- Hf2Te3 (R-3, rhombohedral), Br dopant on a Te site (BrTe), 1 in 18: r2SCAN lattice constant a 6.985 Å, length of lattice vector c 19.79 Å, average bond length at the dopant site (4 nearest neighbors) 2.943 Å, ΔV_atom/V_atom -0.627 %
- Ni3PtSi4 (Pm): optB86b-vdW (remark: doubtful: it includes the strain energy of another functional's geometry) E_mix (ref. NiSi and PtSi, both Pnma) 3.117 meV/atom